When Nd₃N₂S [P3̄m1] is calculated with r²SCAN, the K_0 is 123 GPa.
We ran PBE0 on Ba₃Si₆O₆(CN₂)₃N₄ [P1] and found that its magnetization M is 0.00 Bohr magnetons per atom.
We ran vdW-DF3-opt2 on LiBaInS3 [Cmcm] and found that its average volume per atom is 22.0 Å3/atom.
When Zn2BiSb3 [P41] is calculated with r²SCAN, the K_0 is 42 GPa.
We ran r²SCAN on the (112̄2) facet of BaNi₉P₅ [P6₃/mmc] (spin-paired calculation) and found that its specific surface energy is 1.53 J m⁻².
When LiAgPbTe₂ [P3m1] (gap: HSE06, wavelength: 365, period: 100, width: 30, height: 150) is calculated with r2SCAN with the gap of HSE06, with independent particles, the 365 nm refractive index (RI) of the film is 3.56 and the optical constant k of the film at 365 nm is 2.95.
When Cs₅V₂Se₆ [P1] is calculated with r²SCAN, the E_form is -1.27 eV atom⁻¹.
When YThSbAs [R3m] is calculated with r2SCAN+rVV10, the magnetization M is 0.00 Bohr magnetons per atom.
When TaNbN2 [P-6] is calculated with r2SCAN, from the Fermi surface, the average plasma frequency is 2.84 eV.
When Sc₇O₂N₅ [C2/m] (wavelength: 633, thickness: 10) is calculated with GGA-PBEsol, the 633 nm reflectivity contrast between light polarizations is 4 points, the ⟨σ_abs⟩/V over the 400–700 nm band for a small sphere in H₂O is 5.7 μm² per μm³, the ⟨σ_abs⟩/V over the 700–1350 nm band for a small sphere in H₂O is 35.2 μm² per μm³ and the avg. imaginary dielectric constant from band-to-band transitions (800–2500 nm) is 2.3.
We ran r²SCAN on the (101) facet of Co₂Al₉ [P2₁/c] (spin-paired calculation) and found that its specific surface energy is 1.50 J m⁻².
We ran Boltzmann equation in r2SCAN on lithium niobite (LiNbO₂) (temperature: 300) and found that its r2SCAN direction-averaged lattice thermal conductivity κ_L at 300 K is 20.1 W m-1 K-1, its worst-direction phonon thermal conductivity k_ph at 300 K (Boltzmann transport, r2SCAN) is 5.29 W m-1 K-1, its highest-to-lowest directional ratio of lattice thermal conductivity κ_l at 300 K obtained by solving the BTE with r2SCAN force constants is 5.21, its mean phonon Γ/ω at 300 K (r2SCAN BTE) is 1.60 % and its off-diagonal fraction κ_OD/κ_L at 300 K (BTE, r2SCAN) is 1.00 %.
We ran r²SCAN on the (112̄2) facet of Rb₂KAg₉Au₆ [P6/mmm] and found that its specific surface energy is 0.70 J m⁻².
We ran r²SCAN on MgAl₅ [P6₃/mmc] and found that its K_0 is 78 GPa.
When CrGeTaN4 [P4122] is calculated with r²SCAN, the dω/dP of the highest-frequency Γ-point mode is 4.80 cm⁻¹ per GPa, the Gruneisen parameter of the highest-frequency Gamma-point phonon is 1.41, the pressure-induced shift rate of the highest-frequency Raman peak is 4.80 cm⁻¹ per GPa, the min. mode Gruneisen parameter at Γ (wavenumbers over 50 cm⁻¹) is 0.12, the bulk modulus K under hydrostatic loading is 249 GPa and the frequency of the highest optical mode at q = 0 neglecting LO–TO splitting is 848 cm^-1.
When Na₂Cd₃SnO₆ [P3₁12] is calculated with HSE, the calculated smallest direct band-gap energy E_g,dir is 2.33 eV and the theoretical density is 6.53 g/cm3.